Simulation summary

HSE06 + SOC gives orthorhombic Al1 Cu1 S4 Zr1 (Imma) a number density of carriers of each sign without doping at 600 K of 9.1e+15 per cm³ and a number density of carriers of each sign without doping at 900 K of 3.3e+17 per cm³. r²SCAN + SOC gives BaAl2Te4 (Cccm) a number density of carriers of each sign without doping at 900 K of 1e+15 per cm³. r²SCAN + SOC gives rhombohedral As1 Hg1 Sb1 (R3m) (remark: The undoped crystal's own electrons and holes change the coefficient by 10 μV/K or more up to 10²¹ per cm³ at 300 K, up to 10²¹ at 600 K and up to 10²¹ at 900 K, and the second set's often at heavier doping and lower temperature too. Those values, of which some even have their sign reversed, hang on the overlap, and on giving electrons and holes the same relaxation time. r2SCAN can close a real gap. HSE06 gives these bands no gap) a number density of carriers of each sign without doping at 300 K of 6.6e+20 per cm³, a number density of carriers of each sign without doping at 600 K of 6.9e+20 per cm³ and a number density of carriers of each sign without doping at 900 K of 7.3e+20 per cm³. HSE06 + SOC gives tetradymite (Bi2Te2S) (R-3m) a number density of carriers of each sign without doping at 300 K of 9.4e+16 per cm³, a number density of carriers of each sign without doping at 600 K of 2.1e+18 per cm³ and a number density of carriers of each sign without doping at 900 K of 9.1e+18 per cm³. HSE06 + SOC gives tetragonal As4 Si1 Sn1 Zn2 (I-4) a number density of carriers of each sign without doping at 900 K of 6.9e+15 per cm³. HSE06 + SOC predicts that monoclinic Ag2 Ge1 S3 (Cc) has a number density of carriers of each sign without doping at 900 K of 4.9e+15 per cm³. r²SCAN + SOC predicts that NaCdSb (Pnma) (remark: The undoped crystal's own electrons and holes change the coefficient by 10 μV/K or more up to 10¹⁸ per cm³ at 300 K, up to 10¹⁹ at 600 K and up to 10²⁰ at 900 K, and the second set's often at heavier doping and lower temperature too. Those values, of which some even have their sign reversed, hang on the gap, and on giving electrons and holes the same relaxation time. r2SCAN usually makes a gap too narrow. HSE06 gives these bands a gap of 0.43 eV) has a number density of carriers of each sign without doping at 300 K of 6e+16 per cm³, a number density of carriers of each sign without doping at 600 K of 2.1e+18 per cm³ and a number density of carriers of each sign without doping at 900 K of 9.8e+18 per cm³. HSE06 + SOC gives K2PtTe2 (Immm) a number density of carriers of each sign without doping at 900 K of 3.7e+16 per cm³. HSE06 + SOC predicts that hexagonal indium(II) sulfide (P-6m2) has a number density of carriers of each sign without doping at 900 K of 8.4e+14 per cm³. r²SCAN + SOC predicts that hexagonal As2 Ni1 Zr2 (P63/mmc) (remark: The undoped crystal's own electrons and holes change the coefficient by 10 μV/K or more up to 10²¹ per cm³ at 300 K, up to 10²¹ at 600 K and up to 10²¹ at 900 K, and the second set's often at heavier doping and lower temperature too. Those values, of which some even have their sign reversed, hang on the overlap, and on giving electrons and holes the same relaxation time. r2SCAN can close a real gap. HSE06 gives these bands no gap) has a number density of carriers of each sign without doping at 300 K of 6.1e+20 per cm³, a number density of carriers of each sign without doping at 600 K of 6.9e+20 per cm³ and a number density of carriers of each sign without doping at 900 K of 8.3e+20 per cm³. r²SCAN + SOC gives trigonal Ag1 In1 P2 Se6 (P-31c) (remark: The undoped crystal's own electrons and holes change the coefficient by 10 μV/K or more up to 10¹⁹ per cm³ at 900 K, and the second set's often at heavier doping and lower temperature too. Those values hang on the gap, and on giving electrons and holes the same relaxation time. r2SCAN usually makes a gap too narrow. HSE06 gives these bands a gap of 1.42 eV) a number density of carriers of each sign without doping at 600 K of 8.5e+15 per cm³ and a number density of carriers of each sign without doping at 900 K of 3.5e+17 per cm³. r²SCAN + SOC gives Sb2Se2S (R3m) (remark: The undoped crystal's own electrons and holes change the coefficient by 10 μV/K or more up to 10¹⁸ per cm³ at 600 K and up to 10¹⁹ at 900 K, and the second set's often at heavier doping and lower temperature too. Those values hang on the gap, and on giving electrons and holes the same relaxation time. r2SCAN usually makes a gap too narrow. HSE06 gives these bands a gap of 0.55 eV) a number density of carriers of each sign without doping at 300 K of 3.3e+15 per cm³, a number density of carriers of each sign without doping at 600 K of 6.5e+17 per cm³ and a number density of carriers of each sign without doping at 900 K of 5.8e+18 per cm³. HSE06 + SOC predicts that Cs2PdSb2 (Cmcm) has a number density of carriers of each sign without doping at 600 K of 2.1e+15 per cm³ and a number density of carriers of each sign without doping at 900 K of 2.1e+17 per cm³. r²SCAN + SOC gives Mg2Rh5GaB2 (P4/mbm) (remark: The undoped crystal's own electrons and holes change the coefficient by 10 μV/K or more up to 10²¹ per cm³ at 300 K, up to 10²¹ at 600 K and up to 10²¹ at 900 K, and the second set's often at heavier doping and lower temperature too. Those values hang on the overlap, and on giving electrons and holes the same relaxation time. r2SCAN can close a real gap) a number density of carriers of each sign without doping at 300 K of 6.4e+21 per cm³, a number density of carriers of each sign without doping at 600 K of 6.5e+21 per cm³ and a number density of carriers of each sign without doping at 900 K of 6.5e+21 per cm³. r²SCAN + SOC predicts that triclinic As1 In3 Se4 Zn1 (P1) has a number density of carriers of each sign without doping at 600 K of 1.6e+14 per cm³ and a number density of carriers of each sign without doping at 900 K of 1.6e+16 per cm³. r²SCAN + SOC predicts that ErAgSn (P63mc) (remark: The undoped crystal's own electrons and holes change the coefficient by 10 μV/K or more up to 10²⁰ per cm³ at 300 K, up to 10²⁰ at 600 K and up to 10²¹ at 900 K, and the second set's often at heavier doping and lower temperature too. Those values, of which some even have their sign reversed, hang on the overlap, and on giving electrons and holes the same relaxation time. r2SCAN can close a real gap. In the DFT code and without spin-orbit coupling, HSE06 gives these bands no gap) has a number density of carriers of each sign without doping at 300 K of 4.4e+20 per cm³, a number density of carriers of each sign without doping at 600 K of 4.7e+20 per cm³ and a number density of carriers of each sign without doping at 900 K of 5.2e+20 per cm³. r²SCAN + SOC gives Ca2Bi2O2S3 (C2/m) a number density of carriers of each sign without doping at 900 K of 1.7e+16 per cm³. HSE06 + SOC gives orthorhombic Hg1 S1 Sn1 (Cmcm) a number density of carriers of each sign without doping at 300 K of 1.2e+20 per cm³, a number density of carriers of each sign without doping at 600 K of 1.4e+20 per cm³ and a number density of carriers of each sign without doping at 900 K of 1.8e+20 per cm³. r²SCAN + SOC gives orthorhombic Ba2 Bi2 Zn1 (Ibam) (remark: The undoped crystal's own electrons and holes change the coefficient by 10 μV/K or more up to 10²⁰ per cm³ at 300 K, up to 10²⁰ at 600 K and up to 10²⁰ at 900 K, and the second set's often at heavier doping and lower temperature too. Those values hang on the overlap, and on giving electrons and holes the same relaxation time. r2SCAN can close a real gap. HSE06 gives these bands no gap) a number density of carriers of each sign without doping at 300 K of 5.9e+19 per cm³, a number density of carriers of each sign without doping at 600 K of 9e+19 per cm³ and a number density of carriers of each sign without doping at 900 K of 1.4e+20 per cm³. r²SCAN + SOC predicts that tetragonal B1 Ba3 N3 (P4/mmm) (remark: The undoped crystal's own electrons and holes change the coefficient by 10 μV/K or more up to 10¹⁸ per cm³ at 600 K and up to 10¹⁹ at 900 K, and the second set's often at heavier doping and lower temperature too. Those values hang on the gap, and on giving electrons and holes the same relaxation time. r2SCAN usually makes a gap too narrow. HSE06 gives these bands a gap of 1.31 eV) has a number density of carriers of each sign without doping at 600 K of 5.3e+16 per cm³ and a number density of carriers of each sign without doping at 900 K of 1.3e+18 per cm³. r²SCAN + SOC predicts that hexagonal Ga4 S1 Se3 (P63mc) has a number density of carriers of each sign without doping at 900 K of 6.4e+15 per cm³. HSE06 + SOC gives orthorhombic Cu2 S2 Se1 Si1 (Imm2) a number density of carriers of each sign without doping at 600 K of 5.8e+14 per cm³ and a number density of carriers of each sign without doping at 900 K of 6.3e+16 per cm³. r²SCAN + SOC predicts that trigonal Mg2 Sb2 Yb1 (P-3m1) (remark: The undoped crystal's own electrons and holes change the coefficient by 10 μV/K or more up to 10²¹ per cm³ at 300 K, up to 10²¹ at 600 K and up to 10²¹ at 900 K, and the second set's often at heavier doping and lower temperature too. Those values, of which some even have their sign reversed, hang on the overlap, and on giving electrons and holes the same relaxation time. r2SCAN can close a real gap. HSE06 gives these bands a gap of 0.65 eV; The holes are so heavy that they may hop rather than move in bands, which the calculation assumes) has a number density of carriers of each sign without doping at 300 K of 3.8e+20 per cm³, a number density of carriers of each sign without doping at 600 K of 7.7e+20 per cm³ and a number density of carriers of each sign without doping at 900 K of 1.2e+21 per cm³. HSE06 + SOC predicts that orthorhombic B1 Co1 W1 (Pnma) has a number density of carriers of each sign without doping at 300 K of 1.2e+21 per cm³, a number density of carriers of each sign without doping at 600 K of 1.3e+21 per cm³ and a number density of carriers of each sign without doping at 900 K of 1.5e+21 per cm³.